First-principles data

Crystal  Case  Functional  Remark  Segregation energy from substitutional solution in the TaN bulk (negative when the solute is bound) [eV]
Cu substituting for Ta at the (10-12) twin boundary in WC-type TaN  substituting on the most open Ta site, one solute atom per 0.69 nm²  r2SCAN  not checked against measurements  -1.90